DFT results

formula  case  theory  remark  result
Cl adsorbed on clean Au(100), coverage 3.0 nm⁻²  reaction Cl(g) → Cl(surface), surface area of 1.34 nm² per cell  RPBE//r²SCAN+rVV10  r2SCAN+rVV10 missed its lab check  average reaction energy from zero to this coverage -2.14 eV
initially bare Si(111), with adatoms and rest atoms (2×2), after adsorbing 2.6 F per nm²  reaction HF(g) → F(surface) + 1/2 H2(g), 1.53 nm² cell  r²SCAN+rVV10  this method missed its lab check on metals; a rebuilt layer, which a real surface needn't reach  average reaction energy from zero to this coverage -2.12 eV
reconstructed α-cristobalite SiO₂(101) bearing NH₂, after substitution of 2.5 NH₂/nm² by F  reaction NH2(surface) + HF(g) → F(surface) + NH3(g), surface area of 1.63 nm² per cell  rev-vdW-DF2//r²SCAN+rVV10  not checked against measurements; the surface is metastable, as it has a lower form  average reaction energy from zero to this coverage -0.76 eV; ΔEr averaged over the coverage interval starting at 1.2 nm⁻² and ending at this coverage -0.76 eV
4H polytype SiC(112̄0), adsorbed Br coverage 1.9 nm⁻² on the initially clean surface  reaction HBr(g) → Br(surface) + 1/2 H2(g), surface area of 1.07 nm² per cell  r²SCAN+rVV10  this method missed its lab check on metals  average reaction energy from zero to this coverage -1.43 eV
F adsorbed on clean Rh(100), coverage 20.9 nm⁻²  reaction 1/2 F2(g) → F(surface), surface area of 1.15 nm² per cell  RPBE//r²SCAN+rVV10  r2SCAN+rVV10 missed its lab check; a rebuilt layer, which a real surface needn't reach; its electronic state is in doubt; r2SCAN+rVV10's magnetism here may be an artefact  average reaction energy from zero to this coverage -1.96 eV; ΔEr averaged over the coverage interval starting at 13.9 nm⁻² and ending at this coverage -1.73 eV
I-covered Ge(100) at 9.4 I atoms/nm², starting from the clean p(2×2) buckled-dimer surface  reaction I(g) → I(surface), surface area of 1.28 nm² per cell  RPBE//r²SCAN+rVV10  r2SCAN+rVV10 missed its lab check on metals; a rebuilt layer, which a real surface needn't reach  average reaction energy from zero to this coverage -1.64 eV
rearranged OH-bearing amorphous Ta₂O₅ surface at an adsorbed HCl coverage of 6.3 nm⁻²  reaction HCl(g) → HCl(surface, split or whole), surface area of 1.27 nm² per cell  HSE06//r²SCAN+rVV10  not checked against measurements; a rebuilt layer, which a real surface needn't reach; one patch of a glass that a learned potential made; the starting surface has a lower form  average reaction energy from zero to this coverage -0.64 eV; ΔEr averaged over the coverage interval starting at 4.7 nm⁻² and ending at this coverage -0.33 eV
F adsorbed on clean Ir(100), coverage 27.2 nm⁻²  reaction 1/2 F2(g) → F(surface), surface area of 1.18 nm² per cell  RPBE//r²SCAN+rVV10  r2SCAN+rVV10 missed its lab check; a rebuilt layer, which a real surface needn't reach  average reaction energy from zero to this coverage -1.75 eV; ΔEr averaged over the coverage interval starting at 20.4 nm⁻² and ending at this coverage -1.21 eV
Br adsorbed on clean Pd(111), coverage 15.3 nm⁻²  reaction Br(g) → Br(surface), surface area of 0.79 nm² per cell  RPBE//r²SCAN+rVV10  r2SCAN+rVV10 missed its lab check; a rebuilt layer, which a real surface needn't reach; its electronic state is in doubt; r2SCAN+rVV10's magnetism here may be an artefact  average reaction energy from zero to this coverage -1.68 eV
initially bare GaAs(110), after adsorbing 8.9 HCl per nm²  reaction HCl(g) → HCl(surface, split or whole), 1.35 nm² cell  r²SCAN+rVV10  this method missed its lab check on metals; a rebuilt layer, which a real surface needn't reach  average reaction energy from zero to this coverage -0.95 eV; ΔEr averaged over the coverage interval starting at 6.7 nm⁻² and ending at this coverage -0.54 eV
diamond(100)-(2×1), with one H on each dimer atom, after adsorbing 15.8 O per nm²  reaction O(g) → O(surface), surface area of 1.01 nm² per cell  r²SCAN+rVV10  this method missed its lab check on metals  average reaction energy from zero to this coverage -4.54 eV
otherwise bare In₂O₃(111) slab in the bixbyite structure carrying 10.1 adsorbed HCl per nm²  reaction HCl(g) → HCl(surface, split or whole), surface area of 1.78 nm² per cell  RPBE//r²SCAN+rVV10  not checked against measurements; a rebuilt layer, which a real surface needn't reach  ΔEr averaged over the coverage interval starting at 6.8 nm⁻² and ending at this coverage -0.35 eV